Calculated properties

CCSD(T)//ωB97X-D3(BJ) gives the gas-phase dissociative electron attachment e⁻ + GeMe2F2 → GeMe2F + F⁻ (remark: not checked against measurements) a minimum energy thermochemically required for the reaction at 0 K of 2.47 eV.

r²SCAN-D4//ωB97X-D3(BJ) predicts that the gas-phase dissociative ionization e⁻ + SbH2Br → SbH2 + Br⁺ + 2 e⁻ (remark: not checked against measurements) has a minimum energy thermochemically required for the reaction at 0 K of 14.52 eV.

B2GP-PLYP-D3(BJ)//ωB97X-D3(BJ) predicts that the gas-phase ion-pair formation e⁻ + ScCl2(SMe) → ScCl2⁺ + SMe⁻ + e⁻ (remark: not checked against measurements) has a minimum energy thermochemically required for the reaction at 0 K of 9.17 eV.

ωB97M-V//ωB97X-D3(BJ) gives electron-impact ion-pair formation from gas-phase Rh(CO)<sub>2</sub> producing Rh(CO)⁻ and CO⁺ (remark: not checked against measurements; unsure, as CCSD(T) disagrees) a minimum energy thermochemically required for the reaction at 0 K of 14.60 eV.

PBE0-D3(BJ)//ωB97X-D3(BJ) gives the gas-phase dissociative ionization e⁻ + Hnacnac → CH3NC(CH3)CHCCH3 + NHMe⁺ (rearranged) + 2 e⁻ (parent molecule: N,N'-dimethyl-2,4-pentanediimine (enamine)) a minimum energy thermochemically required for the reaction at 0 K of 10.49 eV.

PBE0-D3(BJ)//ωB97X-D3(BJ) gives the gas-phase ion-pair formation e⁻ + HfI3 → HfI2⁺ + I⁻ + e⁻ (remark: not checked against measurements) a minimum energy thermochemically required for the reaction at 0 K of 7.93 eV.

B2GP-PLYP-D3(BJ)//ωB97X-D3(BJ) gives the gas-phase dissociative ionization e⁻ + BMeI → BI⁺ + CH3 + 2 e⁻ (remark: not checked against measurements) a minimum energy thermochemically required for the reaction at 0 K of 12.10 eV.

PBE0-D3(BJ)//ωB97X-D3(BJ) gives the gas-phase ion-pair formation e⁻ + Mo(tBu)Cl5 → MoCl5⁻ + tBu⁺ + e⁻ (remark: not checked against measurements; the neutral has a lower form) a minimum energy thermochemically required for the reaction at 0 K of 2.73 eV.

ωB97M-V//ωB97X-D3(BJ) predicts that the gas-phase electron–PFBr<sub>2</sub> collision process yielding the PFBr⁺ fragment ion, a neutral Br atom and 2 free electrons (remark: not checked against measurements) has a minimum energy thermochemically required for the reaction at 0 K of 11.24 eV.

ωB97M-V//ωB97X-D3(BJ) gives gas-phase negative ion formation via e⁻ + AcOH → OAc⁻ + H (parent molecule: acetic acid) (remark: not checked against measurements) a minimum energy thermochemically required for the reaction at 0 K of 1.44 eV.

PBE0-D3(BJ)//ωB97X-D3(BJ) gives the gas-phase dissociative electron attachment e⁻ + SnCl2(NEt2) → SnCl2⁻ + NEt2 (remark: not checked against measurements) a minimum energy thermochemically required for the reaction at 0 K of -0.55 eV.

ωB97M-V//ωB97X-D3(BJ) gives the gas-phase ion-pair formation e⁻ + BEtCl → BEt⁺ (rearranged) + Cl⁻ + e⁻ (remark: not checked against measurements) a minimum energy thermochemically required for the reaction at 0 K of 8.97 eV.

CCSD(T)//ωB97X-D3(BJ) gives the gas-phase dissociative electron attachment e⁻ + Hmmp → CH3OCH2C(CH3)2 + OH⁻ (parent molecule: 1-methoxy-2-methyl-2-propanol) (remark: not checked against measurements) a minimum energy thermochemically required for the reaction at 0 K of 2.39 eV.

PBE0-D3(BJ)//ωB97X-D3(BJ) gives the gas-phase dissociative electron attachment e⁻ + Si(NHMe) → Si⁻ + NHMe (remark: not checked against measurements) a minimum energy thermochemically required for the reaction at 0 K of 2.66 eV.

B2GP-PLYP-D3(BJ)//ωB97X-D3(BJ) predicts that the gas-phase ion-pair formation e⁻ + NiF(dmamp) → NiF⁻ + dmamp⁺ (rearranged) + e⁻ (dmamp: 1-dimethylamino-2-methyl-2-propoxo) (remark: not checked against measurements; a ground state's spin is unsure) has a minimum energy thermochemically required for the reaction at 0 K of 7.97 eV.

ωB97M-V//ωB97X-D3(BJ) gives electron-impact ion-pair formation from gas-phase W(CO)<sub>5</sub>(NH<sub>3</sub>) producing W(CO)<sub>4</sub>(NH<sub>3</sub>)⁻ and CO⁺ (remark: not checked against measurements) a minimum energy thermochemically required for the reaction at 0 K of 14.75 eV.

PBE0-D3(BJ)//ωB97X-D3(BJ) gives the gas-phase dissociative ionization e⁻ + SeHF → SeF + H⁺ + 2 e⁻ (remark: not checked against measurements) a minimum energy thermochemically required for the reaction at 0 K of 16.62 eV.

B2GP-PLYP-D3(BJ)//ωB97X-D3(BJ) gives the gas-phase dissociative ionization e⁻ + Hf(OMe)3(SMe) → Hf(OMe)3 + SMe⁺ + 2 e⁻ (remark: not checked against measurements) a minimum energy thermochemically required for the reaction at 0 K of 13.07 eV.

ωB97M-V//ωB97X-D3(BJ) predicts that the negative-ion formation pathway P(SiH<sub>3</sub>) + e⁻ → SiH<sub>3</sub>⁻ + P in the gas phase (remark: not checked against measurements) has a minimum energy thermochemically required for the reaction at 0 K of 1.27 eV.

B2GP-PLYP-D3(BJ)//ωB97X-D3(BJ) predicts that the gas-phase dissociative ionization e⁻ + MeCpH → MeCp⁺ + H + 2 e⁻ (parent molecule: 1-methylcyclopentadiene) (remark: this method's mean absolute error is over its lab check's limit; a ground state's spin is unsure) has a minimum energy thermochemically required for the reaction at 0 K of 11.23 eV.

B2GP-PLYP-D3(BJ)//ωB97X-D3(BJ) gives the electron-induced heterolytic cleavage LaCl<sub>3</sub>(PH<sub>3</sub>) → LaCl<sub>2</sub>(PH<sub>3</sub>)⁺ + Cl⁻ in the gas phase (remark: not checked against measurements) a minimum energy thermochemically required for the reaction at 0 K of 7.29 eV.

CCSD(T)//ωB97X-D3(BJ) gives the gas-phase electron–RhOBr collision process yielding the RhO⁺ fragment ion, a neutral Br atom and 2 free electrons (remark: not checked against measurements; some of this molecule's thresholds have a large triples correction) a minimum energy thermochemically required for the reaction at 0 K of 11.47 eV.

CCSD(T)//ωB97X-D3(BJ) predicts that the gas-phase dissociative ionization e⁻ + CH2NHMe → NHMe + CH2⁺ + 2 e⁻ (parent molecule: methylaminomethyl radical) (remark: not checked against measurements) has a minimum energy thermochemically required for the reaction at 0 K of 14.53 eV.

r²SCAN-D4//ωB97X-D3(BJ) predicts that gas-phase negative ion formation via e⁻ + WF(NH<sub>2</sub>) → W(NH<sub>2</sub>)⁻ + F (remark: not checked against measurements; a ground state's spin is unsure) has a minimum energy thermochemically required for the reaction at 0 K of 5.43 eV.

PBE0-D3(BJ)//ωB97X-D3(BJ) predicts that dissociative ionization of gaseous Y(NH<sub>2</sub>)<sub>3</sub> by electron impact to give Y(NH<sub>2</sub>)<sub>2</sub> + NH<sub>2</sub>⁺ + 2 e⁻ (remark: not checked against measurements) has a minimum energy thermochemically required for the reaction at 0 K of 15.11 eV.

PBE0-D3(BJ)//ωB97X-D3(BJ) predicts that the gas-phase dissociative electron attachment e⁻ + SeH(tBu) → SeH⁻ + tBu (remark: not checked against measurements) has a minimum energy thermochemically required for the reaction at 0 K of 0.33 eV.

ωB97M-V//ωB97X-D3(BJ) gives the gas-phase dissociative ionization e⁻ + GeMe2Cl2 → GeMeCl2⁺ + CH3 + 2 e⁻ (remark: not checked against measurements) a minimum energy thermochemically required for the reaction at 0 K of 11.02 eV.

ωB97M-V//ωB97X-D3(BJ) predicts that the gas-phase dissociative electron attachment e⁻ + AlCl3(NCMe) → AlCl2(NCMe)⁻ (as loosely held pieces) + Cl (NCMe: acetonitrile) (remark: not checked against measurements) has a minimum energy thermochemically required for the reaction at 0 K of 3.30 eV.

B2GP-PLYP-D3(BJ)//ωB97X-D3(BJ) gives dissociative ionization of gaseous TiCl(NH<sub>3</sub>) by electron impact to give TiCl + NH<sub>3</sub>⁺ + 2 e⁻ (remark: not checked against measurements; a ground state's spin is unsure) a minimum energy thermochemically required for the reaction at 0 K of 11.14 eV.

PBE0-D3(BJ)//ωB97X-D3(BJ) predicts that the gas-phase ion-pair formation e⁻ + GaCl2(StBu) → GaCl(StBu)⁺ + Cl⁻ + e⁻ (remark: not checked against measurements) has a minimum energy thermochemically required for the reaction at 0 K of 7.64 eV.

B2GP-PLYP-D3(BJ)//ωB97X-D3(BJ) predicts that RuF(CO)⁺ formation from gas-phase RuF2(CO) (e⁻ + RuF2(CO) → RuF(CO)⁺ + F + 2e⁻) (remark: not checked against measurements; a ground state's spin is unsure) has a minimum energy thermochemically required for the reaction at 0 K of 12.99 eV.

B2GP-PLYP-D3(BJ)//ωB97X-D3(BJ) predicts that the gas-phase ion-pair formation e⁻ + SiCl2(OMe2) → SiCl(OMe2)⁺ + Cl⁻ + e⁻ (remark: not checked against measurements) has a minimum energy thermochemically required for the reaction at 0 K of 6.66 eV.